Formula	Case	Functional	Remark	Result
NiAl(110) with 6.5 Cl per nm² on its terrace	etch step *AlCl + *Cl → AlCl2(g) (the Al is an adatom, and takes Cl from the terrace), 0.92 nm² slab cell	RPBE//r2SCAN+rVV10	not checked against measurements; the open-shell product is less sure	effective barrier including desorption, defined as the largest rise from any state to a later state 1.99 eV
SiO$_2$(101) surface (α-cristobalite) bearing 4.9 OH/nm² as single silanols	reaction O-Mo(NMe2)3* → O-MoH(NMe2)2* + MeN=CH2 (β-hydride elimination; following O-H* + Mo(NMe2)4 → O-Mo(NMe2)3* + HNMe2; the grafted Mo is bonded to one O of the surface), in-plane supercell area 1.63 nm²	ωB97M-V//r2SCAN+rVV10	not checked against measurements; a structure isn't fully relaxed	energetic span of the reaction path, desorption included (largest rise from any state to a later one) 2.06 eV
Ti(0001) with 0.8 I per nm² on its terrace	etch step *TiI2 + *I → TiI3(g) (the Ti is an adatom, and takes I from the terrace), 1.19 nm² cell	rev-vdW-DF2//r2SCAN+rVV10	not checked against measurements; a higher saddle may lie on the way; its electronic state is in doubt; r2SCAN+rVV10's magnetism here may be an artefact; the open-shell product is less sure	effective barrier including desorption, defined as the largest rise from any state to a later state 5.95 eV
out-diffusion of carbon at the C54-TiSi$_2$(111) surface with Si termination	axes a < b < c, 1.5 C atoms/nm², from its most stable site 2.15 to 4.3 Å deep to that up to 2.15 Å deep	r2SCAN+rVV10 on rescaled rev-vdW-DF2 geometries	not checked against measurements; the clean surface is partly reconstructed	overall activation barrier E$_a$ (not ZPE-corrected) 0.55 eV
O diffusion toward the bulk at the Si-terminated NiSi$_2$(111) surface	2.0 O atoms/nm², from the lowest-energy site within 2.58 Å below the surface to the lowest-energy site at a depth of 2.58–5.16 Å	BEEF-vdW on rescaled rev-vdW-DF2 geometries	not checked against measurements	overall activation barrier E$_a$ (not ZPE-corrected) 1.20 eV
diffusion of subsurface B toward the Al-terminated Al$_3$Ta(110) surface	1.4 B/nm², most stable site at 2.15–5 Å depth → most stable site at depth ≤ 2.15 Å	rev-vdW-DF2	not checked against measurements	overall activation barrier E$_a$ (not ZPE-corrected) 2.19 eV; zero-point energy correction to the barrier -0.05 eV; frequency factor at 300 °C 1.1e+13 s⁻¹
hydroxylated anatase TiO$_2$(001) with 4.7×10¹⁴ cm⁻² terminal OH groups	reaction O-H* + Hf(NMe2)4 → O-Hf(NMe2)3* + HNMe2 (first ligand exchange), in-plane supercell area 1.28 nm²	rev-vdW-DF2//r2SCAN+rVV10	r2SCAN+rVV10 missed its lab check on barriers; no saddle was found	energetic span of the reaction path, desorption included (largest rise from any state to a later one) 0.47 eV
LaF3(0001)	ligand transfer F* + In(CH3)3 → CH3* + InF(CH3)2, which hands CH3 to a top La atom (originally bonded to 9 F), 1.33 nm² cell	HSE06-D3(BJ)//r2SCAN+rVV10	r2SCAN+rVV10 missed its lab check on barriers; a higher saddle may lie on the way; no saddle was found	effective barrier including desorption, defined as the largest rise from any state to a later state 2.79 eV